{"formula": "K2CoN", "sg": "I4/mcm", "xc": "DFT-r2SCAN", "shear modulus [GPa]": 14, "Young's modulus [GPa]": 36}
{"formula": "SbCN2S2F6", "sg": "P-1, triclinic", "xc": "r²SCAN+rVV10", "formation energy [eV per atom]": -1.38}
{"formula": "Cu3Pd(P2O7)2", "sg": "P-1, triclinic", "xc": "r²SCAN+rVV10", "remark": "the magnetic order is undecided", "magnetic moment [μB per atom]": 0.05}
{"formula": "(010)-oriented Cs3AuPb2Sn2 surface", "sg": "Pmmn, orthorhombic", "xc": "r²SCAN+rVV10", "surface energy [J/m²]": 0.32}
{"formula": "Sr3La2Sb4", "sg": "R3, rhombohedral", "xc": "DFT-r2SCAN", "formation energy [eV per atom]": -1.33}
{"formula": "GaSbO4", "sg": "P2_12_12, orthorhombic", "xc": "r²SCAN+rVV10", "computed least direct gap [eV]": 2.31}
{"formula": "(107)-oriented ordered Sn0.8Ge0.2 surface", "sg": "Imma, orthorhombic", "xc": "DFT-r2SCAN", "surface energy [J/m²]": 0.71}
{"formula": "CaB4", "sg": "P4/mbm", "xc": "DFT-r2SCAN", "volume [Å³ per atom]": 10.4}
{"formula": "Fe2VO4", "sg": "Imma", "case": "start: HSE06", "xc": "DFT (HSE06)", "band gap of the HSE06 run from which G0W0 starts [eV]": 1.49}
{"formula": "Cu2RuO6", "sg": "Pbcn, orthorhombic", "xc": "DFT-r2SCAN", "volume [Å³ per atom]": 9.8}
{"formula": "Au3Ru2Mo3O15", "sg": "P3", "xc": "DFT-r2SCAN", "formation energy [eV per atom]": -1.33}
{"formula": "V2AuGe", "sg": "I4/mmm, tetragonal", "xc": "DFT-r2SCAN", "density [g/cm³]": 10.24, "energy above competing phases [meV/atom]": 99, "cohesive energy [eV/atom]": 4.39, "states at Fermi level [per eV per atom]": 0.39}
{"formula": "VAsO5", "sg": "P1, triclinic", "xc": "DFT-r2SCAN", "energy above competing phases [meV/atom]": 193}
{"formula": "(100)-oriented monoclinic CaSi2O5 surface", "xc": "DFT-r2SCAN", "surface energy [J/m²]": 0.58}
{"formula": "HgGeBr4", "sg": "P21/m", "case": "no spin", "xc": "r²SCAN+rVV10", "formation energy [eV per atom]": -0.59}
{"formula": "CsMn2TeF3", "sg": "I-4m2, tetragonal", "xc": "DFT-r2SCAN", "volume [Å³ per atom]": 20.6}
{"formula": "1T-VSe2", "sg": "P-3m1, trigonal", "xc": "PBEsol+DMFT at 600 K with a fixed double counting", "magnetic ions' share of the states at the poorer edge of the gap by DMFT, taken as 0 if there is no gap or a wide band sets it [%]": 0.00}
{"formula": "Mg3O2", "sg": "P-3m1, trigonal", "xc": "DFT-r2SCAN", "volume [Å³ per atom]": 11.7}
{"formula": "RbKAuBi", "sg": "Pbcm", "xc": "r²SCAN+rVV10", "magnetic moment [μB per atom]": 0.00}
{"formula": "Cu2TaO3", "sg": "Cmcm, orthorhombic", "xc": "DFT-r2SCAN", "density [g/cm³]": 7.64, "energy above competing phases [meV/atom]": 172, "cohesive energy [eV/atom]": 5.80, "states at Fermi level [per eV per atom]": 0.09}
{"formula": "Ag3ScO3", "sg": "P6_3/mmc, hexagonal", "xc": "DFT-r2SCAN", "formation energy [eV per atom]": -1.28}
{"formula": "Ta4N", "sg": "P2_1/c, monoclinic", "xc": "DFT-r2SCAN", "volume [Å³ per atom]": 15.6}
{"formula": "Sr2AgHgSnBi", "sg": "P3m1, trigonal", "case": "start: HSE06", "xc": "G₀W₀@HSE06 with spin-orbit coupling", "margin of the class by G0W0 [eV]": 0.12}
{"formula": "Sr3V2MoGe3", "sg": "P2_1/c, monoclinic", "xc": "DFT-r2SCAN", "remark": "the magnetic order is undecided", "largest atomic moment [μB]": 1.25, "magnetisation [T]": 0.07, "size of the spin polarisation at Fermi level [%]": 34, "lead of parallel spins over the best other order [meV per magnetic atom]": 0.0}